First-principles data

At the MACE-MPA-0 (machine-learned potential) level, rhombohedral SnGeIn$_{4}$Se$_{8}$ (space group R3m) (remark: without LO-TO splitting) shows a maximum zone-center phonon frequency (no LO-TO splitting) of 155 cm⁻¹. According to PET-OMat-S (machine-learned potential), monoclinic Ba$_{4}$Sn$_{2}$As$_{5}$ (space group P2/m) (remark: without LO-TO splitting) has a maximum zone-center phonon frequency (no LO-TO splitting) of 181 cm⁻¹. At the PET-OMat-S (machine-learned potential) level, hexagonal YRu$_{2}$Hg$_{3}$ (space group P6/mmm) (remark: without LO-TO splitting) shows a maximum zone-center phonon frequency (no LO-TO splitting) of 218 cm⁻¹. At the SevenNet-l3i5 (machine-learned potential) level, tetragonal PdIn$_{8}$ (space group I4/mmm) (remark: doubtful: it relaxed to a cell whose proportions differ from the given one's by over 8%; without LO-TO splitting) shows a maximum zone-center phonon frequency (no LO-TO splitting) of 99 cm⁻¹. According to PET-OMAD-S (machine-learned potential), tetragonal Zr$_{4}$TaC$_{4}$ (space group I4/m) (remark: without LO-TO splitting) has a maximum zone-center phonon frequency (no LO-TO splitting) of 641 cm⁻¹. At the PET-OMat-S (machine-learned potential) level, tetragonal Rb$_{4}$NaInLi$_{2}$Te$_{4}$ (space group I$\bar{4}$2m) (remark: without LO-TO splitting) shows a maximum zone-center phonon frequency (no LO-TO splitting) of 214 cm⁻¹. At the PET-OMat-S (machine-learned potential) level, tetragonal Y$_{2}$CuZn$_{4}$Ga$_{3}$ (space group P$\bar{4}$m2) (remark: without LO-TO splitting) shows a maximum zone-center phonon frequency (no LO-TO splitting) of 247 cm⁻¹. According to HSE, SrPd2Pb2 (space group P4/nmm) (remark: without LO-TO splitting) has a maximum zone-center phonon frequency (no LO-TO splitting) of 150 cm⁻¹. At the MACE-MPA-0 (machine-learned potential) level, Co2NiPtAl4 (space group Pmm2) (remark: without LO-TO splitting) shows a maximum zone-center phonon frequency (no LO-TO splitting) of 356 cm⁻¹. At the rVV10 level, monoclinic C$_{18}$H$_{8}$N$_{4}$O$_{2}$ (space group C2/m) (external pressure of 1 GPa) (remark: without LO-TO splitting) shows a maximum zone-center phonon frequency (no LO-TO splitting) of 3113 cm⁻¹. According to SevenNet-l3i5 (machine-learned potential), tetragonal HfTiRhCu$_{3}$ (space group P4mm) (remark: without LO-TO splitting) has a maximum zone-center phonon frequency (no LO-TO splitting) of 265 cm⁻¹. At the GGA-PBEsol level, orthorhombic RbTe (space group Pbam) (uniaxial [100] strain of +0.8%) (remark: without LO-TO splitting) shows a maximum zone-center phonon frequency (no LO-TO splitting) of 158 cm⁻¹. According to MACE-MPA-0 (machine-learned potential), tetragonal Zr$_{2}$CoNiPb$_{2}$ (space group P$\bar{4}$m2) (remark: without LO-TO splitting) has a maximum zone-center phonon frequency (no LO-TO splitting) of 218 cm⁻¹. At the PET-OMat-S (machine-learned potential) level, In3Al2P4As (space group Imm2) (remark: without LO-TO splitting) shows a maximum zone-center phonon frequency (no LO-TO splitting) of 411 cm⁻¹. According to DFT-LDA, In2GaPBi2 (space group I-4m2) (remark: without LO-TO splitting) has a maximum zone-center phonon frequency (no LO-TO splitting) of 279 cm⁻¹. At the rVV10 level, cubic LaRuZn$_{4}$ (space group F$\bar{4}$3m) (remark: without LO-TO splitting) shows a maximum zone-center phonon frequency (no LO-TO splitting) of 250 cm⁻¹. At the HSE level, hexagonal manganese germanium nitride (space group P6$_{3}$/mmc) (remark: without LO-TO splitting) shows a maximum zone-center phonon frequency (no LO-TO splitting) of 795 cm⁻¹. According to r²SCAN, trigonal InAlB$_{2}$N$_{4}$ (space group P3m1) (remark: without LO-TO splitting) has a maximum zone-center phonon frequency (no LO-TO splitting) of 1160 cm⁻¹. At the PET-OMat-S (machine-learned potential) level, Sn2CdBi2 (space group I4/mmm) (remark: without LO-TO splitting) shows a maximum zone-center phonon frequency (no LO-TO splitting) of 157 cm⁻¹. According to PET-OMat-S+D3(BJ) (machine-learned potential), rhombohedral Bi$_{3}$AsS$_{2}$Te$_{4}$ (space group R3m) (remark: without LO-TO splitting) has a maximum zone-center phonon frequency (no LO-TO splitting) of 220 cm⁻¹. At the PET-OMAD-S+D3(BJ) (machine-learned potential) level, rhombohedral Bi$_{2}$Sb$_{2}$S$_{3}$ (space group R$\bar{3}$m) (remark: without LO-TO splitting) shows a maximum zone-center phonon frequency (no LO-TO splitting) of 236 cm⁻¹. According to GGA-PBEsol, hexagonal HfZrAsP (space group P$\bar{6}$m2) (remark: without LO-TO splitting) has a maximum zone-center phonon frequency (no LO-TO splitting) of 390 cm⁻¹. At the r²SCAN level, tetragonal CaZnSb$_{2}$ (space group I4/mmm) (remark: without LO-TO splitting) shows a maximum zone-center phonon frequency (no LO-TO splitting) of 197 cm⁻¹. At the GGA-PBEsol level, monoclinic Cs$_{2}$KHTe$_{2}$O$_{8}$ (space group C2/m) (remark: without LO-TO splitting) shows a maximum zone-center phonon frequency (no LO-TO splitting) of 1495 cm⁻¹. At the PET-OMat-S (machine-learned potential) level, orthorhombic PbCd$_{3}$SeTe$_{3}$ (space group Pmm2) (remark: without LO-TO splitting) shows a maximum zone-center phonon frequency (no LO-TO splitting) of 148 cm⁻¹. According to SevenNet-l3i5 (machine-learned potential), orthorhombic Fe$_{5}$MnPt$_{6}$ (space group Immm) (remark: not the ground state; without LO-TO splitting) has a maximum zone-center phonon frequency (no LO-TO splitting) of 248 cm⁻¹. According to r²SCAN, monoclinic Rb$_{4}$HClBr$_{2}$ (space group P2/m) (remark: without LO-TO splitting) has a maximum zone-center phonon frequency (no LO-TO splitting) of 463 cm⁻¹. At the HSE level, tetragonal Ti$_{2}$Nb$_{2}$IrCu (space group P4/mmm) (remark: without LO-TO splitting) shows a maximum zone-center phonon frequency (no LO-TO splitting) of 336 cm⁻¹. At the BLYP level, hexagonal NbCu$_{2}$ (space group P6/mmm) (remark: without LO-TO splitting) shows a maximum zone-center phonon frequency (no LO-TO splitting) of 232 cm⁻¹. At the r²SCAN level, titanium mononitride (remark: without LO-TO splitting) shows a maximum zone-center phonon frequency (no LO-TO splitting) of 520 cm⁻¹. At the GGA-PBEsol level, tetragonal BeGeN$_{2}$ (space group I$\bar{4}$2d) (remark: without LO-TO splitting) shows a maximum zone-center phonon frequency (no LO-TO splitting) of 762 cm⁻¹. According to rVV10, C5H4Br2OS2 (space group C2/c) (at 4 GPa) (remark: without LO-TO splitting) has a maximum zone-center phonon frequency (no LO-TO splitting) of 3143 cm⁻¹.